DFT results

[HISS] 2H-aluminum nitride, Tc_Al, net spin moment: 1 μB for charge +1, 0 μB for charge 0 (remark: such barriers missed their lab check, and real ones can be far lower): Marcus capture barrier (electron capture at charge +1) = 2.40 eV, Marcus capture barrier (hole capture at charge 0) = 2.04 eV
[ωB97M-V/SMD//B3LYP-D4] third intermediate in the aqueous cleavage of the Si-O bond of SiF3-OAl(OH)2(H2O) (a cluster model of a silicate of Al) by HF, 3 further explicit waters, etchant at 1 mol/L, associative path; at this point: adduct: Si-O Wiberg bond order (bond to the leaving group) = 0.48, intrinsic atomic orbital charge on the central Si = 2.00 e, intrinsic atomic orbital charge on the leaving O = -0.85 e
[RPBE] Ni at the Σ7 (321)[-111] symmetric tilt grain boundary in bcc Mo, one solute atom per 0.93 nm² (remark: the same calculation in r2SCAN missed its lab check): segregation energy from a substitutional site in bulk Mo (negative if bound) (most stable site) = -1.17 eV
[ωB97M-V/SMD//B3LYP-D4] aqueous oxidation of the Si-H bond of Si(OSiH3)(SiH3)2-H (a cluster model of silicon's native oxide) by peracetic acid with HF, stepwise oxidation mechanism, with 3 additional explicit waters, etchant as a preformed complex at 1 M (remark: this method missed its lab check): gas-phase electronic part of the Gibbs energy barrier at 25 °C = 49.7 kJ/mol, continuum solvation part of the Gibbs energy barrier at 25 °C = 0.6 kJ/mol, zero-point part of the Gibbs energy barrier at 25 °C = -1.1 kJ/mol, thermal enthalpy part of the Gibbs energy barrier at 25 °C = -3.3 kJ/mol, entropic (-TΔS) part of the Gibbs energy barrier at 25 °C = 63.5 kJ/mol
[HSE06 hybrid DFT] In on Si's site with added H near the interface of SiO2 on Si0.75Ge0.25(001) strained to Si, 3.5 Å into the Si0.75Ge0.25 from interface 1 (remark: one site in one model): net spin moment (charge state 0) = 0.00 μB
[r2SCAN meta-GGA] amorphous In-Ga-Zn oxide (In:Ga:Zn = 4:1:1), O atom (bonded to 3 In; 2.83 Å from the defect) at an O vacancy holding one H (charge -1; as H on metal; the missing O was bonded to 4 In; nearest metals In at 1.9 Å, In at 1.9 Å, In at 2.2 Å, In at 2.7 Å and In at 3.9 Å) (remark: such values missed their lab check; a learned potential made the glass; it may ionize in a larger cell; metals trap two of the electrons, and in HSE06 such forms are almost never as stable as charge +1): quadrupole coupling C_Q of ¹⁷O = 5.20 MHz, field-gradient asymmetry η = 0.69
[rev-vdW-DF2] amorphous InGaZnO4 slab bearing 6.9 OH per square nanometer of surface, band of the O-H stretch of hydrogen-bonded OH bonded to Ga (one mode per cell) at the reacting site after the step O-H* + Si(OEt)4 → O-Si(OEt)3* + EtOH, cell area 1.2 nm² (remark: one small patch, and a learned potential made the glass; the product may have lower forms): mean length of the stretching bonds = 0.982 Å
[r²SCAN ΔSCF on r²SCAN+rVV10 geometries] Si(100)-(2×1), with one OH and one H on each dimer, and every OH on the same side of the row, Si atom (bonded to 2 F, and to O of the surface) of intact adsorbed SiF2, coverage 0.85 per nm² (remark: its lab check passed, but had no case like this; the surface is metastable, as it has a lower form; at best metastable, as a reacted form is lower): core-level Si 2p3/2 binding energy (from the vacuum level of the adsorbate-free surface, calibrated to one measured line) = 106.58 eV, core-level Si 2p3/2 binding-energy shift (relative to the substrate's own line) = 3.01 eV, initial-state part of the Si 2p3/2 shift (relative to the substrate's own line) = 0.78 eV, final-state (screening) part of the Si 2p3/2 shift (relative to the substrate's own line) = 2.23 eV
[HSE06 ΔSCF on r²SCAN+rVV10 geometries] α-cristobalite SiO2(101) with 4.9 single silanols per nm², O atom (in Cl2HO3Si; bonded to H and O; accepting an H bond from O, donating an H bond to O) of the adsorbed product of the step O-SiHCl2* + O3 → O-SiCl2(OOOH)* (earlier: SiHCl3 binds at O-H and loses Cl as HCl), coverage 0.61 per nm² (remark: its lab check passed, but had no case like this; the product may have lower forms; less sure, as electrons probably drifted into a level that the hole pulls down): core-level O 1s binding energy (from the vacuum level of the adsorbate-free surface, calibrated to one measured line) = 539.82 eV, core-level O 1s binding-energy shift (relative to the substrate's own line) = 1.87 eV
[HSE06 hybrid DFT] β-silicon nitride, Al_Si–V_N center, 3-fold Si-coordinated N site, mean distance 1.73 Å, total magnetic moment 0 μB for q = 0 and 1 μB for q = -1 (remark: from an extrapolated curve; such barriers missed their lab check, and real ones can be far lower): classical capture barrier from the configuration-coordinate curves (electron capture at charge 0) = 0.26 eV
[PBEsol on HSE06 geometries] a-ZrO2 on a-Al2O3, O vacancy (charge +2; 4.1 Å into the amorphous ZrO2 from the interface; nearest its centre are O at 1.6 Å, O at 1.7 Å and Zr at 2.2 Å) in a stack (remark: atoms' shifts narrowly missed their lab check; one small model of the interface; includes a wider rearrangement of the stack): initial-state O 1s binding-energy shift caused by the defect (one atom 1.6 Å from the defect's centre) = 0.32 eV, initial-state O 1s binding-energy shift caused by the defect (one atom 1.7 Å from the defect's centre) = 0.27 eV, initial-state Zr 3d binding-energy shift caused by the defect (one atom 2.2 Å from the defect's centre, the lower in value of 2 sorts there) = 0.07 eV, initial-state Zr 3d binding-energy shift caused by the defect (one atom 2.2 Å from the defect's centre, the higher in value of 2 sorts there) = 0.50 eV, initial-state O 1s binding-energy shift caused by the defect (one atom 2.2 Å from the defect's centre) = 0.33 eV, initial-state Zr 3d binding-energy shift caused by the defect (one atom 2.3 Å from the defect's centre) = 0.20 eV
[PBEsol on r²SCAN geometries] m-phase HfO2(001) contacted on both sides by TaN(001), Al on Ta's site (0.3 Å outside the electrode's outer plane; nearest its centre are Al at 0.0 Å, O at 1.8 Å and N at 1.8 Å) in a stack (remark: atoms' shifts narrowly missed their lab check; one small model of the interface; the stack has a lower, rebuilt form; includes a wider rearrangement of the stack): initial-state Hf 4f binding-energy shift caused by the defect (one atom 3.4 Å from the defect's centre) = 0.33 eV, initial-state Ta 4f binding-energy shift caused by the defect (one atom 3.4 Å from the defect's centre) = 0.09 eV, initial-state Ta 4f binding-energy shift caused by the defect (one atom 3.5 Å from the defect's centre) = 0.28 eV, initial-state O 1s binding-energy shift caused by the defect (one atom 3.6 Å from the defect's centre) = 0.02 eV
[ωB97M-V/SMD//B3LYP-D4] silicon–bromine bond cleavage by HF in aqueous media on a halogen-etched silicon surface modeled as a Si(SiH3)3–Br cluster, with 4 extra explicit water molecules and 1 M etchant, via an associative route (remark: this method missed its lab check; rough, as its top isn't a saddle): gas-phase electronic part of the Gibbs energy barrier at 25 °C = -27.2 kJ/mol, continuum solvation part of the Gibbs energy barrier at 25 °C = -2.8 kJ/mol, zero-point part of the Gibbs energy barrier at 25 °C = 8.2 kJ/mol, thermal enthalpy part of the Gibbs energy barrier at 25 °C = 2.9 kJ/mol, entropic (-TΔS) part of the Gibbs energy barrier at 25 °C = 48.6 kJ/mol
[DFT-LDA] B1-phase Zn0.67Mg0.33O with Ca occupying 16.7% of cation sites, no applied stress, one SQS realization with cell contents Zn24Mg16Ca8O48 (remark: the same calculation in HSE06 missed its lab check): calculated band gap (counting any defect levels) = 2.2 eV
[r2SCAN meta-GGA] amorphous oxide with a metal composition of In:Ga:Zn = 2:1:2, Ga atom (bonded to 5 O at 1.83 to 2.16 Å), no defects, quench #7 (remark: such values missed their lab check; a learned potential made the glass): quadrupole coupling C_Q of ⁷¹Ga = 21.8 MHz, field-gradient asymmetry η = 0.66
[RPBE//rev-vdW-DF2] HCOOH* → CHOH* + O* step on the (0001) facet of Ru precovered with 0.6 p-cymene per nm², 1.59 nm² cell, cymene: p-cymene (remark: the clean surface's cell may differ in width): energy of the transition state less that on the clean surface, both relative to the gas = 0.00 eV